PET-OMat-S (machine-learned potential) gives a 2D sheet of WMoS4 (tungsten molybdenum sulfide) (+1.5% uniaxial strain in its plane, at right angles to a shortest lattice vector) (remark: without LO-TO splitting) a highest phonon wavenumber at q = 0 (without LO–TO splitting) of 445 1/cm.

PBE gives B2 WMo (remark: without LO-TO splitting) a highest phonon wavenumber at q = 0 (without LO–TO splitting) of 182 1/cm.